DFT results

Q: What does r²SCAN give for 2H-YCuO2 in P63/mmc (at 600 K)?
A: The lattice thermal conductivity is 9.4 W/mK, the lattice contribution to thermal conductivity in the isotopically pure limit is 9.4 W/mK, the phonon thermal conductivity for a grain size of 100 nm is 5.6 W/mK, the lattice thermal diffusivity is 3.7 mm²/s, the constant-volume heat capacity is 2.55 MJ/(m³ K) and the heat-capacity-weighted anharmonic phonon linewidth as a percentage of frequency is 4.1.

Task: estimate the r2SCAN+SOC result for holes in SrCaGa4O8 in Imm2.
Answer: thermoelectric power at 900 K and a carrier density of 1e+18 cm⁻³ 852 uV/K, thermoelectric power at 900 K and a carrier density of 1e+19 cm⁻³ 654 uV/K, thermoelectric power at 900 K and a carrier density of 1e+20 cm⁻³ 456 uV/K and thermoelectric power at 900 K and a carrier density of 1e+21 cm⁻³ 260 uV/K

Q: What does r2SCAN+SOC give for electrons in the conduction band of orthorhombic Ag1 Bi1 O4 Zn1 in Imma (remark: The undoped crystal's own electrons and holes change the coefficient by 10 μV/K or more up to 10²⁰ per cm³ at 300 K, up to 10²⁰ at 600 K and up to 10²⁰ at 900 K, and the second set's often at heavier doping and lower temperature too. Those values hang on the overlap, and on giving electrons and holes the same relaxation time. r2SCAN can close a real gap. HSE06 gives these bands a gap of 0.37 eV)?
A: The thermoelectric power at 300 K and a carrier density of 1e+18 cm⁻³ is -32 uV/K, the thermoelectric power at 300 K and a carrier density of 1e+19 cm⁻³ is -34 uV/K, the thermoelectric power at 300 K and a carrier density of 1e+20 cm⁻³ is -48 uV/K and the thermoelectric power at 300 K and a carrier density of 1e+21 cm⁻³ is -17 uV/K.

Task: estimate the r²SCAN result for CaTa2O3(PO4)2 in C2/c (at 600 K).
Answer: a-axis lattice thermal conductivity 2.3 W/mK, lattice thermal conductivity along the b axis 1.4 W/mK and lattice thermal conductivity along the c axis 2.0 W/mK

Q: What does r²SCAN give for rhombohedral Ag6 F12 Zn1 in R-3?
A: The formation energy from the elements is -1.48 eV per atom.

Q: What does r2SCAN+rVV10 give for hexagonal Cs1 S4 Tl1 Y2 in P-6m2 (for T = 600 K)?
A: The frequency at which the normalised accumulated lattice thermal conductivity reaches 50% is 79 cm-1 and the frequency at which the normalised accumulated lattice thermal conductivity reaches 90% is 153 cm-1.

Q: What does r2SCAN+SOC give for tetragonal Ag1 Se2 Tb1 in I41md (remark: The undoped crystal's own electrons and holes change the coefficient by 10 μV/K or more up to 10¹⁸ per cm³ at 900 K, and the second set's often at heavier doping and lower temperature too. Those values hang on the gap, and on giving electrons and holes the same relaxation time. r2SCAN usually makes a gap too narrow. In the DFT code and without spin-orbit coupling, HSE06 gives these bands a gap of 1.43 eV)?
A: The thermopower of the undoped material at 600 K assuming DOS-proportional scattering is -786 uV/K and the thermopower of the undoped material at 900 K assuming DOS-proportional scattering is -506 uV/K.

Task: estimate the r²SCAN result for tetragonal Ag5 O4 P1 Te1 in P4/nmm.
Answer: rms displacement of Te along c at 298 K 0.105 Å and √⟨u_⊥c²⟩ of Te at 298 K 0.110 Å